According to LAK ΔSCF on r2SCAN geometries, an In atom (neighbours O at 2.05, 2.06, 2.19, 2.30 and 2.32 Å; nearest metal Zn at 2.94 Å) in amorphous indium gallium zinc oxide with an atomic ratio of In:Ga:Zn = 3:1:2 (defect-free, quenched sample 1) (remark: not checked against measurements; a learned potential made the glass) has an In 3d chemical shift in binding energy, referenced to the average of all In sites in the defect-free film of 0.29 eV.